{"formula": "La2 Mg1 O6 Rh1", "sg": "P2_1/c", "xc": "HSE06", "high-frequency dielectric constant ε∞": 5.23, "RI": 2.29, "birefringence": 0.091, "sub-bandgap reflectance": 0.153, "electronic dipole polarizability [Å³ per formula unit]": 17.2}